According to PET-OMAD-S (machine-learned potential), VCuAl (P4/nmm) (-1% biaxial strain in the (100) plane) has a volume of 13.0 Å³/atom.
At the SG4 level, Au5In2Sn2 (P-3m1) (at 0.5 GPa) (remark: doubtful) shows a density of states within about 0.2 eV of the Fermi level of 0.316 states/eV per atom.
According to HSE12s, BeO2 (Pa-3) (remark: doubtful) has a hole mass (harmonic mean over directions) of 1.023 m_e.
At the optPBE-vdW level, MnCoC2 (Pm) shows a density of states within about 0.2 eV of the Fermi level of 0.668 states/eV per atom, a mean Fermi velocity of 2.507 10⁵ m/s, a spin polarisation near the Fermi level of 32.01 % and a largest spin moment on one atom of 2.084 μB.
According to DFT-LDA, CF4 (C2/c) has an electron effective mass of 1.33 m_e.
At the LAK level, Ga4N3P (Cm) (remark: doubtful: it includes the strain energy of another functional's geometry) shows a formation energy of -0.43 eV/atom.
At the r²SCAN level, Ba3SrGe2O8 (Amm2) shows an electron effective mass of 0.43 m_e.
At the r²SCAN level, Ir2Pd2CoNi3Si4 (Fmm2) shows a lattice constant a of 6.971 Å, a lattice constant b of 7.021 Å, a lattice constant c of 12.09 Å, a density of 10.60 g/cm³, a mean distance to the nearest neighbour of 2.303 Å and a shortest distance from Co to its first shell of neighbours of 2.236 Å.
According to HSE, FeGa2 (Fddd) (on the lattice of FeAl2) has a theoretical smallest direct gap of 1.181 eV.
According to MVS, HfZrTi2Se2Te6 (Pm) has a theoretical band gap of 0.00 eV.
At the HSE level, Ca3GeO (Imma) (+0.75% uniaxial strain along [010]) shows a longest distance from Ca to its first shell of neighbours of 2.386 Å and a mean transverse strain of -0.131 %.
At the TM level, CuGa2PS2 (I-4m2) (+4.5% uniaxial strain along [001], other dimensions held) shows an electron effective mass of 0.14 m_e.
According to WC, NiCu (C2) has a formation energy of 0.04 eV/atom.
According to DFT-LDA, a sheet of AuF (on the lattice of TlF) has an ionization potential of 7.73 eV.
According to PET-OMat-S (machine-learned potential), In4Al3Sb7 (R3m) (R3m order with 14% unlike pairs) has a volume of 33.7 Å³/atom.
According to GGA-PBEsol, YAuSi (P63/mmc) (on the lattice of YCuSi) has a mean distance to the nearest neighbour of 2.576 Å and a mean distance from the Au site to its 3 nearest neighbours of 2.358 Å.
According to WC, Hg2Zn2S3Te (R3m) (+1% biaxial strain in the (11-20) plane, other dimensions held) has a theoretical band gap of 0.00 eV.
According to PBEsol+SOC, CoNi3 (I4/mmm) has a magnetic moment of 0.87 μB/atom. Experiment gives Co0.25Ni0.75 (alloy, fcc, Fm-3m) a saturation moment per atom of 0.876 μB (298 K).
According to r²SCAN, ScZr2In3 (Cmmm) (-2.4% biaxial strain in the (010) plane) has a lattice constant a of 4.356 Å, a lattice constant b of 13.72 Å, a lattice constant c of 4.304 Å, a density of 7.382 g/cm³, a mean distance to the nearest neighbour of 3.062 Å and a shortest distance from Sc to its first shell of neighbours of 3.062 Å.
At the HSE level, Ba2HfGeO6 (P4/mmm) shows an onset of strong absorption (10 per μm) of 5.917 eV, a reflectance at 589 nm of 11.26 %, a refractive index at 589 nm of 2.010, an extinction coefficient at 589 nm of 0.000, a refractive index at 193 nm of 2.514 and an extinction coefficient at 193 nm of 0.308.
According to r²SCAN, WTa2Mo2C5 (R3m) has a formation energy of -0.19 eV/atom.
At the GFN1-xTB (tight binding) level, Ga6P4SbAs (C222) (on the lattice of In6P4SbAs) shows a bulk modulus of 28 GPa.
According to MACE-MPA-0 (machine-learned potential), ZrSn2O6 (P-31m) has an elastic constant C44 of 121.7 GPa, a Poisson's ratio (Hill average) of 0.287, a longitudinal speed of sound in a polycrystal of 6.948 km/s, a transverse speed of sound in a polycrystal of 3.797 km/s and an elastic Debye temperature of 540.1 K.
According to GGA-PBEsol, Ga2BPAs2 (Imm2) (+3% biaxial strain in the (001) plane) has a volume of 19.1 Å³/atom.